DFT results

AgO6ScSi2 in C2/c, no. 15, T/K = 300 by r²SCAN → lattice thermal conductivity within one 100 nm grain (a) 2.2 W/(m K), lattice thermal conductivity within one 100 nm grain (b) 2.0 W/(m K), lattice thermal conductivity within one 100 nm grain (c) 4.2 W/(m K)
Nb2Pd3Se8 in Pbam, no. 55 by r²SCAN (remark: without LO-TO splitting) → top optical phonon 290 cm-1
CsNdTe2 in R-3m, no. 166 by HSE06 → undoped conductivity over relaxation time (900 K) 9.4e-05 ×10¹⁸ per Ω m s
Cr2ZrO8 in Pmn21 by r²SCAN → mean phonon frequency (Cr) 452 cm-1, mean phonon frequency (Zr) 205 cm-1, mean phonon frequency (O) 422 cm-1
BaO3Sn2 in C2, no. 5 by r²SCAN (remark: signs depend on the cell's orientation) → ions' part of the Pockels coefficient (r22) 2.06 pm/V, ions' part of the Pockels coefficient (r41) 2.72 pm/V, ions' part of the Pockels coefficient (r12) 3.04 pm/V, ions' part of the Pockels coefficient (r61) -2.16 pm/V, ions' part of the Pockels coefficient (r32) 1.70 pm/V, ions' part of the Pockels coefficient (r63) 0.62 pm/V
As2HgK4 in R-3m, no. 166 by r2SCAN+rVV10 → rms displacement along one axis at 298 K (K) 0.177 Å, rms displacement along one axis at 298 K (Hg) 0.148 Å, rms displacement along one axis at 298 K (As) 0.150 Å
EuKS4Si in P21, no. 4 by r²SCAN → nearest neighbours (Si–S) 2.10 Å, nearest neighbours (Eu–S) 2.84 Å, nearest neighbours (K–S) 3.28 Å
FHfO4V in C2/m, no. 12, electrons in the conduction band by r2SCAN with spin–orbit coupling → Seebeck coefficient at 600 K (doping 1e+18 per cm³) -665 μV/K, Seebeck coefficient at 600 K (doping 1e+19 per cm³) -467 μV/K, Seebeck coefficient at 600 K (doping 1e+20 per cm³) -272 μV/K, Seebeck coefficient at 600 K (doping 1e+21 per cm³) -104 μV/K
cubic Lu2O3 by r²SCAN → mean phonon frequency (Lu) 143 cm-1, mean phonon frequency (O) 426 cm-1
MgMnSe2 in P-4m2, no. 115 by r2SCAN+rVV10 → mean on site force constant (Mg) 99 N/m, mean on site force constant (Mn) 104 N/m, mean on site force constant (Se) 117 N/m
C16H16N2O10Zn in P1, no. 1, electrons in the conduction band by HSE06 with spin–orbit coupling → Seebeck coefficient at 600 K (doping 1e+18 per cm³) -687 μV/K, Seebeck coefficient at 600 K (doping 1e+19 per cm³) -489 μV/K, Seebeck coefficient at 600 K (doping 1e+20 per cm³) -291 μV/K, Seebeck coefficient at 600 K (doping 1e+21 per cm³) -96 μV/K
CaAg2GaF8 in P2/m by r²SCAN → nearest neighbours (Ga–F) 1.90 Å, nearest neighbours (Ag–F) 2.21 Å, nearest neighbours (Ca–F) 2.23 Å
InSbSe3 in Cmc21, holes by HSE06 with spin–orbit coupling → Seebeck coefficient at 600 K (doping 1e+18 per cm³) 550 μV/K, Seebeck coefficient at 600 K (doping 1e+19 per cm³) 371 μV/K, Seebeck coefficient at 600 K (doping 1e+20 per cm³) 204 μV/K, Seebeck coefficient at 600 K (doping 1e+21 per cm³) 75 μV/K
Sr2NCl in R-3m, electrons by HSE06 with spin–orbit coupling → Seebeck coefficient at 600 K (doping 1e+18 per cm³) -619 μV/K, Seebeck coefficient at 600 K (doping 1e+19 per cm³) -421 μV/K, Seebeck coefficient at 600 K (doping 1e+20 per cm³) -230 μV/K, Seebeck coefficient at 600 K (doping 1e+21 per cm³) -82 μV/K
As3Mg2PSi2 in C2, no. 5 by r²SCAN → elastic constant (C46) 4.6 GPa
Ca2LaO6Ru in Pc, no. 7 by r2SCAN and HSE06 → electronic permittivity 4.67, ionic permittivity 16.5, refractive index 2.16, birefringence 0.047, reflectance below the gap 0.135, electronic polarisability 17.4 Å³ per formula unit